Q: What does PBEsol on r2SCAN geometries give for Pd solute atom at an Ir lattice site, coherent TB on (111), in Ir (Fm-3m) (remark: not checked against measurements)?
A: The segregation energy at the site closest to the fault plane (negative = bound) is -0.095 eV.

Task: estimate the rev-vdW-DF2 result for a substitutional Ni atom in the top layer of Pt(111) (remark: this method missed its lab check on pure metals; reference state: magnetic, but relaxed without spin).
Answer: segregation energy E_seg with respect to the same type of site at a depth of 4.6 Å (negative if this site is favoured) 0.48 eV

Task: estimate the HSE06 on r2SCAN geometries result for Na solute atom at an Cd lattice site, coherent TB on (111), in CdTe (F-43m) (ortho-twin, in the -1 charge state) (remark: not checked against measurements).
Answer: dopant segregation energy at the site closest to the fault plane, taken from the side of the polar fault with the lower dopant energy, negative values meaning segregation is favored -0.009 eV

Q: What does PBEsol on r2SCAN geometries give for substitutional Tl solute on the In site at the (0001) deformation fault (I2) in InN (P63mc) (defect charge of 0) (remark: not checked against measurements)?
A: The segregation energy at the site closest to the fault plane (negative = bound) is -0.036 eV.

Task: estimate the rev-vdW-DF2 result for the Si-terminated IrSi(011) surface with one Si atom at 1.5 Å depth replaced by Sb (cell edges b₀ < a₀ < c₀) (remark: this method missed its lab check on pure metals; metastable, as the impurity lies lower away from the site; reference state: a whole plane shifted sideways, so it may depend on the slab's size).
Answer: segregation energy E_seg with respect to the same type of site at a depth of 4.5 Å (negative if this site is favoured) 0.16 eV

Q: What does r2SCAN (VASP) give for Tl_C at the (111) intrinsic stacking fault in C (Fd-3m) (defect charge of -1) (remark: not checked against measurements)?
A: The segregation energy at the site closest to the fault plane (negative = bound) is -1.129 eV.

Q: What does rev-vdW-DF2 give for S in place of one Rh atom in the top plane of the stepped Rh(211) surface (remark: this method missed its lab check on pure metals; reference state: run without spin, though it may be magnetic)?
A: The segregation energy E_seg with respect to the same type of site at a depth of 4.5 Å (negative if this site is favoured) is -3.01 eV.

Q: What does HSE06 on r2SCAN geometries give for interstitial Cu at the I1 stacking fault on (0001) in ZnO (P63mc) (charge +1) (remark: not checked against measurements)?
A: The minimum segregation energy over sites in the planar fault, for the side of the polar fault on which the defect has the lower energy, negative if bound to the fault is -0.229 eV.

Task: estimate the RPBE on rescaled rev-vdW-DF2 geometries result for the CoSi(100) slab with one Al atom substituted at the Si site 3.0 Å below its Co/Si-terminated surface (remark: the same calculation in rev-vdW-DF2 missed its lab check on pure metals).
Answer: segregation energy E_seg with respect to the same type of site at a depth of 4.4 Å (negative if this site is favoured) 0.02 eV

Q: What does r2SCAN (VASP) give for B_In at the (111) intrinsic stacking fault in InSb (F-43m) (defect charge of 0) (remark: not checked against measurements; the reference site may not be converged)?
A: The segregation energy at the site closest to the fault plane (negative = bound) is 0.041 eV and the minimum segregation energy among sites near the fault, negative if attractive is 0.002 eV.

Q: What does rev-vdW-DF2 give for F in place of one Ti atom in the top plane of the Si/Ti-terminated C54-TiSi2(131) surface (axis convention a < b < c, F relaxes away from the substitutional site) (remark: this method missed its lab check on pure metals; metastable, as the impurity lies lower away from the site; reference state: a host atom moved far off its site)?
A: The segregation energy E_seg with respect to the same type of site at a depth of 4.6 Å (negative if this site is favoured) is -3.61 eV.

Task: estimate the PBEsol on r2SCAN geometries result for Y on Ru's site at the top of the slip by 1/3[1-100] on (0001) in Ru (P63/mmc) (remark: not checked against measurements; the reference site may not be converged).
Answer: segregation energy at the site closest to the fault plane (negative = bound) -1.093 eV